DFT results

[mBJ] GeSiN₂O in Cm: calculated maximum gap around the Fermi energy = 5.202 eV, calculated energy gap between occupied and unoccupied states = 5.202 eV
[HSE06] WSSe, neutral V_W in a sheet, 36-atom host supercell: calculated maximum gap around the Fermi energy = 0.926 eV, calculated energy gap between occupied and unoccupied states = 0.622 eV